Simulation summary

Crystal	Space group	Method	net spin moment [μB/atom]
NiTl2Br5	I4mm, tetragonal	MS1	0.12
Fe3Pt3Sb2As	P-6	optB88-vdW	0.87
FeLiI4	I-4, tetragonal	TASK	0.00
MnSrCs2I5Br	I4mm, tetragonal	r2SCAN meta-GGA	0.50
GaFe7	I4/mmm, tetragonal	GGA-PBEsol	1.91
Ni3Co3Nb2	C222, orthorhombic	r2SCAN+rVV10	0.35
CuMnCa3O5	Imm2, orthorhombic	r2SCAN meta-GGA	0.40
MoBaF6	R-3, rhombohedral	r2SCAN meta-GGA	0.25